DFT results

Cd3Sr2BaO6 (C2)
functional: DFT-HSE06
average nearest-neighbor distance at the 4-coordinate Cd site: 2.188 Å

AlCo2Ta2 (P4/mbm)
functional: DFT-PBEsol
formation energy per atom: -0.3 eV atom⁻¹